First-principles data

A C atom (in C12H30HfN3; bonded to 2 H, N and C; one of 6 alike) of the adsorbed product of the step O-H* + Hf(NEt2)4 → O-Hf(NEt2)3* + HNEt2 on α-cristobalite SiO2(101) with 4.9 Q³ silanols/nm² (θ = 0.61 nm⁻²) was studied in PBEsol ΔSCF on r2SCAN+rVV10 geometries (remark: not checked against measurements; the product may have lower forms), where its core-level C 1s binding-energy shift (relative to C bonded to 2 H, N and C in gaseous Hf(NEt2)4) equals -0.11 eV.